When AlSeCl in Pnma is calculated with r2SCAN+rVV10, the volume is 25.7 Å³/atom.
We ran r²SCAN on monoclinic LuZrO3F in P21, No. 4 and found that its formation energy is -3.91 eV/atom.
When orthorhombic CsAgBr2 in Cmcm, No. 63 is calculated with optB86b-vdW, the density is 5.01 g/cm³ and the energy above competing phases is -7 meV/atom.
We ran r²SCAN on BeNH in P4/nmm and found that its calculated least direct gap is 4.12 eV.